DFT results

When monoclinic Sn2CuAuAg7 (space group Cm) is calculated with r²SCAN, the mean distance from Au to its 9 nearest neighbours is 2.949 Å and the mean distance from Ag to its 9 nearest neighbours is 2.914 Å.